First-principles data

At the hybrid DFT (HSE06) level, indium-site silicon (Si_In) (8-fold site) in In₉Mg₂Sr₃ (space group C2/m, no. 12) (substituted fraction x = 1/18) shows a substitution energy of 1.06 eV.
According to PET-OMAD-S (machine-learned potential), zirconium-site niobium (Nb_Zr) in Al₆MoZr (space group P4/mmm, no. 123) (substituted fraction x = 1/4) has a substitution energy of 0.24 eV.